Simulation summary

With r2SCAN+D3(BJ), we obtain for ordered CaAl$_{0.5}$Ga$_{0.5}$TaO$_{5}$ (space group C2) (remark: doubtful: it includes the strain energy of another functional's geometry) a ΔH$_{mix}$ relative to CaAlTaO$_{5}$ (C2/c) and CaGaTaO$_{5}$ (C2/c) of 0.531 meV/atom.